We ran r2SCAN with HSE06 band edges on interstitial Fe in Al7GaN8 [Cm] (an ordered alloy) (remark: a lower state may be missing; such peaks were too low in GaN) and found that its luminescence band maximum for radiative capture of a hole by the defect with charge 0 is 2.46 eV.
When the etch step HF(g) → F (on 1 In) + H (on 1 O) (HF splitting its H-F bond, starting over In and O) on OH-terminated a-InGaZnO4, 6.9 OH/nm² (1.16 nm² cell) is calculated with rev-vdW-DF2//r2SCAN+rVV10 (remark: not checked against measurements; one patch of a glass that a learned potential made; the surface is metastable, as it has a lower form), the pre-reaction adsorption energy, negative for a bound state is -0.57 eV and the reaction energy relative to the separated reactants is -0.73 eV.
We ran rev-vdW-DF2 on the surface reaction C2H2* + O* ⟶ CHC* + OH* on the Ni(111) slab (remark: not checked against measurements) and found that its reaction energy at infinite separation of the adsorbed species is 0.54 eV.
When HfCp2Me2 adsorbed on Mo(110), with half a layer of O in threefold hollows (2×1) (coverage 0.89 per nm², intact) is calculated with rev-vdW-DF2 (remark: not checked against measurements; at best metastable, as a reacted form is lower in r2SCAN+rVV10), the adsorption energy E_ads (negative = exothermic) is -1.18 eV.
We ran r2SCAN+rVV10 on the reaction O-[C3H9Si]* + Ta(NMe2)5 → O-Ta(NMe2)4* + [C3H9Si]NMe2 (Ta(NMe2)5 = pentakis(dimethylamido)tantalum) at a full inhibitor layer of (dimethylamino)trimethylsilane (bound by SiMe3(NMe2) + H* → SiC3H9* + C2H7N; 2.8 per nm²), less one molecule per cell, on amorphous SiO2 with 4.1 OH per nm² (1.45 nm² cell) (remark: not checked against measurements; one patch of a glass that a learned potential made; the slab has a lower form) and found that its energy change of reaction from isolated reactants to adsorbed products is -0.52 eV and its reaction energy between isolated reactants and isolated products is -0.04 eV.
We ran transition-state theory on r2SCAN+rVV10 on the reaction O-H* + MoO2Br2 → O-MoO2Br* + HBr at a full inhibitor layer of aniline (bound by aniline + OH* → C6H6N* + H2O; 4.5 per nm²) on amorphous Al2O3 film surface with an areal OH density of 7.2/nm² (1.11 nm² cell, gas at 10 Pa) (remark: not checked against measurements; from a constrained structure, not a true saddle; one patch of a glass that a learned potential made; the slab has a lower form; the top may be a constrained point on the way into the layer; with estimated vibrations) and found that its log10 of the frequency factor for reaction of the adsorbed molecule in s⁻¹ at 400 °C is 12.2 and its decadic logarithm of the rate coefficient in s⁻¹ for reaction out of the adsorbed state at 400 °C is 0.2.
We ran DD-r2SCAN + one-dimensional multiphonon theory with HSE06 coupling on Ta substituting for Si in zinc-blende SiGe (an ordered alloy, net spin 0 μB at charge +1 and 1 μB at charge 0, in a metastable form at charge +1) (remark: other routes probably dominate; such values missed their lab check badly, and real capture can be far faster) and found that its hole capture cross section by direct multiphonon emission at 300 K for the defect in charge state 0 is 1.1e-19 cm².
When the gas-phase reaction YCl3 → YCl2 + Cl is calculated with r2SCAN-D4//PBE0-D3(BJ) (remark: not checked against measurements), the ΔH_diss(298 K) of the bond is 516.1 kJ/mol.
When F substituting for O in monoclinic zirconium oxide [P2_1/c] (in its lowest form at each charge) is calculated with HSE06 (remark: not checked against measurements), the V_rel (q = 0) is 2.0 Å³.
When interstitial Ta in beta-trisilicon tetranitride (charge +3, spin 1, about S6 symmetry, nucleus: N with 3 Si at 1.78 to 1.80 Å and 1 Ta at 2.34 Å, 2.34 Å from the atom with the most spin, mean of 6 alike) is calculated with HSE06, the isotropic ¹⁴N hfcc is -1.05 MHz, the axial part b of the ¹⁴N hyperfine interaction (A∥ = a_iso + 2b) is -0.38 MHz, the ¹⁴N quadrupole coupling constant e²qQ/h is -0.90 MHz, the quadrupole asymmetry parameter is 0.37, the Voronoi atomic spin population ρ is 0.027 electrons and the integrated s spin density inside the atomic PAW sphere is -0.001 electrons.
We ran TASK on r2SCAN geometries on InGaZnO4 (R3m) with Lu on 11.1% of the In sites (1.4×10²¹ cm⁻³) (crystal with Ga and Zn in separate layers, periodic array of neutral dopants, at the undoped r2SCAN lattice, no spin-orbit coupling) (remark: not checked against measurements) and found that its free carriers per dopant in the host bands is 0.00.
We ran PBEsol on the band of the P-H stretch of PH2 bonded to Ge (one mode per cell) at the reacting site after the step PH3(g) → PH2* + H* (at the two atoms of one dimer (bare Ge and bare Ge)) on pristine Si(001)(2×1) (2.4 nm² cell) (remark: the product may have lower forms) and found that its bond length averaged over the stretching bonds is 1.441 Å.
We ran rev-vdW-DF2 on AlH2I on Al/Sc-terminated Al3Sc(111) (remark: some starts fell apart, so it may be short-lived) and found that its d(Al–I) in the adsorbate is 2.67 Å.
We ran ωB97M-V//PBE0-D3(BJ) on gaseous O2 and found that its ground-state 2S+1 is 3.
When a slab model of the orthorhombic Pbcn HfO2 (001) surface (free-standing, 5 cation layers) (indexed on a 4.9 × 5.7 × 5.2 Å cell, bare) is calculated with one-shot HSE06 on r2SCAN+rVV10 orbitals and geometries (remark: not checked against measurements; the k-mesh can miss a band edge), the E_vac − E_CBM(bulk) averaged over both faces is 1.82 eV.
When F at the coincidence interface of Cu(111) with N-terminated TiN(111) (one solute atom per 0.66 nm², matched at 4:3 surface cells, rotated by 30°, TiN strained by -2.4% and -2.4%) is calculated with r2SCAN (remark: not checked against measurements; an idealized interface, with no sites tried inside the TiN), the energy change on moving the solute from a substitutional site in bulk Cu to the most stable segregation site is -0.87 eV.